Simulation summary

Q: What does r2SCAN meta-GGA give for orthorhombic Ti6Mn3Tl2In in Cmmm, no. 65?
A: The average distance between Tl and its 12 nearest neighbours is 3.024 angstrom.